Computed values

Q: What does r²SCAN+rVV10 give for one S atom on free-standing monolayer h-BN with a single B vacancy whose 3 rim atoms are replaced by O (at the transition state for passing through) (remark: bonds of the sheet break open)?
A: The harmonic frequency of the adsorbate's highest mode (frozen substrate) is 517 cm⁻¹, the 2nd highest harmonic normal-mode frequency of the guest with all host atoms fixed is 458 cm⁻¹ and the 3rd highest harmonic wavenumber of the guest with the sheet frozen is 217 cm⁻¹.

Q: What does LAK on r²SCAN geometries give for an O atom (bonded to 2 In and 1 Ga at 1.88 to 2.17 Å) in In-Ga-O in the amorphous phase (In:Ga at. ratio 1:1) (defect-free, quenched sample 8) (remark: such values missed their lab check; a learned potential made the glass)?
A: The ¹⁷O quadrupole coupling constant (C_Q) is 5.19 MHz.

Q: What does DFT-LDA give for polar orthorhombic (Pca21) Hf0.5Zr0.5O2 with Mg on 3.12% of the cation sites and compensating vacancies on 1.56% of the O sites (clamped to the polar phase's (001) plane at +3% biaxial strain, in its own lowest orientation, one quasi-random Zr16Hf15MgO63 cell) (remark: not checked against measurements)?
A: The shortest pseudocubic lattice parameter is 4.898 angstrom, the length of the middle pseudocubic axis is 5.145 angstrom and the longest cell edge in the pseudocubic setting is 5.343 angstrom.

Task: estimate the HSE06-D3(BJ)//r²SCAN+rVV10 result for the reaction NH3(g) → NH2* + H* (dissociative adsorption; NH2 goes to the Ge adatom and H to the Ge rest atom) at an adatom and the nearest rest atom (bare Ge and bare Ge) on clean Ge(111)-2×2 with adatoms (1.66 nm² cell) (remark: r2SCAN+rVV10 missed its lab check on barriers).
Answer: E_a from the adsorbed state 0.95 eV, transition-state energy relative to the separated reactants 0.48 eV and reverse barrier height E_b,rev 1.01 eV

Q: What does HSE06 on r²SCAN geometries give for an O atom (bonded to 1 In and 3 Zn; 3.10 Å from the defect) at an O vacancy holding one H (charge -1; as H on metal; the missing O was bonded to 2 In and 2 Zn; nearest metals Zn at 1.9 Å, In at 2.1 Å, Zn at 2.4 Å, In at 2.5 Å and Zn at 2.9 Å) in In-Zn-O in the amorphous phase (In:Zn at. ratio 1:2) (remark: such values missed their lab check; a learned potential made the glass; it may ionize in a larger cell; metals trap two of the electrons, and in HSE06 such forms are almost never as stable as charge +1; includes a lasting rearrangement of the glass)?
A: The ¹⁷O quadrupole coupling constant (C_Q) is 3.49 MHz.

Task: estimate the r²SCAN + T-matrix result for Pb substituting for C (Pb_C) in 3C-carborundum (F4̄3m, no. 216) (neutral) (remark: not checked against measurements).
Answer: lowest-lying phonon scattering resonance frequency, phase-shift derived, sharp or broad 3.1 THz

Q: What does r²SCAN+rVV10 give for hexagonal La₂O₃(0001) with 1.7 HCl nm⁻² adsorbed on the initially clean surface (1.20 nm² cell) (remark: from a provisional projection)?
A: The initial mean ICOHP of intact O–La backbonds, surface O later bonded to 1 added H is -4.56 eV and the avg. ICOHP (O–La back bonds, intact), after modification, surface O bound to 1 added H is -2.59 eV.

Task: estimate the HSE06 on r²SCAN geometries result for β-Ga2O3 (C2/m) with Pb on 4.17% of the Ga sites (1.6×10²¹ cm⁻³) (periodic array of neutral dopants, site beside 6 O, at the undoped r2SCAN lattice, site symmetry m, no spin-orbit coupling) (remark: not checked against measurements; another form is close in energy, and other methods may prefer it).
Answer: calculated mean in-gap impurity-band position ⟨E_IB⟩ − E_VBM (minority spin) 4.04 eV, calculated bottom of the in-gap minority-spin impurity band, measured from the valence band maximum 3.49 eV, calculated height of the minority-spin in-gap dopant band top above the VB edge 4.17 eV, occupation of the minority-spin impurity band in the band gap 0.0 %, Pb contribution to the minority-spin impurity band in the band gap 39 % and proportion of the impurity-induced minority-spin gap states on the lead atom's nearest neighbours 45 %